Calculated properties

| crystal | space group | theory | remark | enthalpy of formation [eV/atom] |
|---|---|---|---|---|
| NiWTiSi₃ | Amm2, orthorhombic | SCAN | doubtful: it includes the strain energy of another functional's geometry | -0.28 |
| TiTa₂Ge | Cmcm, orthorhombic | HSE06 | - | -0.23 |